Computed values

compound	method	remark	result
single Nb atom on freestanding 1H-NbS2 monolayer with an S divacancy formed by removing the top and bottom S atoms of one column	r2SCAN+rVV10 on rev-vdW-DF2 geometries	this method missed its lab check; noisy, as this method makes the sheet falsely magnetic	E_TS − E_free atom for penetration through the sheet -4.79 eV; energy at the through-sheet saddle point with respect to an adatom on the defect-free sheet 1.57 eV
single Sr atom on suspended single-layer 1H-MoS2 with one V_S in the top face	r2SCAN+rVV10	this method missed its lab check; an electronic state is unsure	E_TS − E_free atom for penetration through the sheet 4.80 eV; formation energy of the pass-through transition state, referenced to bulk Sr 6.77 eV; energy at the through-sheet saddle point with respect to an adatom on the defect-free sheet 6.52 eV
single Al atom on freestanding monolayer 1H-MoS2 with one Mo and three adjacent S atoms removed from the upper face	HSE06+rVV10 on r2SCAN+rVV10 geometries	the same calculation in r2SCAN+rVV10 missed its lab check; the top is a crossing of two electronic states	E_TS − E_free atom for penetration through the sheet -4.41 eV; energy at the through-sheet saddle point with respect to an adatom on the defect-free sheet -2.73 eV
one V atom on a perfect GaSe monolayer without a substrate	HSE06+rVV10 on r2SCAN+rVV10 geometries	the same calculation in r2SCAN+rVV10 missed its lab check; the highest hop lies on one face, not in the crossing	E_TS − E_free atom for penetration through the sheet -0.89 eV
individual Ti atom on free-standing graphene with a pore-6 defect (six atoms of one ring removed), its 6 edge atoms each decorated with a single F	r2SCAN+rVV10	this method missed its lab check	E_TS − E_free atom for penetration through the sheet -1.34 eV; formation energy of the pass-through transition state, referenced to bulk Ti 3.53 eV; energy at the through-sheet saddle point with respect to an adatom on the defect-free sheet 0.16 eV
one Pt atom on free-standing monolayer 1H-WSe2 with two Se vacancies, one in each face and as close as they can be	rev-vdW-DF2 on r2SCAN+rVV10 geometries	the same calculation in r2SCAN+rVV10 missed its lab check; the saddle is unconfirmed	E_TS − E_free atom for penetration through the sheet -3.35 eV; energy at the through-sheet saddle point with respect to an adatom on the defect-free sheet -0.68 eV
one Pb atom on free-standing graphene with a divacancy	rev-vdW-DF2 on r2SCAN+rVV10 geometries	the same calculation in r2SCAN+rVV10 missed its lab check; the highest hop lies on one face, not in the crossing	E_TS − E_free atom for penetration through the sheet -1.65 eV; energy at the through-sheet saddle point with respect to an adatom on the defect-free sheet -1.18 eV
single Mo atom on free-standing monolayer 1H-WSe2 with one Se of the top layer substituted by O	RPBE on r2SCAN+rVV10 geometries	the same calculation in r2SCAN+rVV10 missed its lab check	E_TS − E_free atom for penetration through the sheet 0.34 eV; energy at the through-sheet saddle point with respect to an adatom on the defect-free sheet 0.59 eV
single Sc atom on unsupported single-vacancy (SV) graphene, one C removed and the 3 vacancy-edge atoms exchanged for N	r2SCAN+rVV10	this method missed its lab check; the saddle is unconfirmed; an electronic state is unsure	E_TS − E_free atom for penetration through the sheet -3.82 eV; formation energy of the pass-through transition state, referenced to bulk Sc 0.38 eV; energy at the through-sheet saddle point with respect to an adatom on the defect-free sheet -2.26 eV
one Ir atom on a perfect GaSe monolayer without a substrate	RPBE on r2SCAN+rVV10 geometries	the same calculation in r2SCAN+rVV10 missed its lab check; may not be converged	E_TS − E_free atom for penetration through the sheet -1.27 eV
single Sr atom on suspended single-layer 1H-TaS2 with one V_S in the top face	r2SCAN+rVV10 on rev-vdW-DF2 geometries	this method missed its lab check; noisy, as this method makes the sheet falsely magnetic	E_TS − E_free atom for penetration through the sheet 1.11 eV; energy at the through-sheet saddle point with respect to an adatom on the defect-free sheet 6.11 eV
Sb adatom on free-standing 1H-MoSe2 monolayer with a Mo monovacancy	RPBE on r2SCAN+rVV10 geometries	the same calculation in r2SCAN+rVV10 missed its lab check; the top is a crossing of two electronic states	E_TS − E_free atom for penetration through the sheet -0.81 eV; energy at the through-sheet saddle point with respect to an adatom on the defect-free sheet -0.89 eV
one Fe atom on free-standing monolayer 1H-MoS2 with Nb in place of one Mo	r2SCAN+rVV10	this method missed its lab check; the path crosses beside the opening	E_TS − E_free atom for penetration through the sheet -0.77 eV; formation energy of the pass-through transition state, referenced to bulk Fe 4.11 eV; energy at the through-sheet saddle point with respect to an adatom on the defect-free sheet 1.30 eV
one Rh atom on free-standing monolayer 1H-MoSe2 with two Se vacancies, one in each face and as close as they can be	RPBE on r2SCAN+rVV10 geometries	the same calculation in r2SCAN+rVV10 missed its lab check; the saddle is unconfirmed	E_TS − E_free atom for penetration through the sheet -2.16 eV; energy at the through-sheet saddle point with respect to an adatom on the defect-free sheet -0.05 eV
one Ca atom on free-standing monolayer 1H-TaS2 with two S vacancies, one in each face and as close as they can be	r2SCAN+rVV10 on rev-vdW-DF2 geometries	this method missed its lab check; noisy, as this method makes the sheet falsely magnetic	E_TS − E_free atom for penetration through the sheet -1.57 eV; energy at the through-sheet saddle point with respect to an adatom on the defect-free sheet 3.42 eV
one Ru atom on free-standing monolayer 1H-MoS2 with O in place of both S atoms of one column	rev-vdW-DF2 on r2SCAN+rVV10 geometries	the same calculation in r2SCAN+rVV10 missed its lab check	E_TS − E_free atom for penetration through the sheet -0.39 eV; energy at the through-sheet saddle point with respect to an adatom on the defect-free sheet 2.80 eV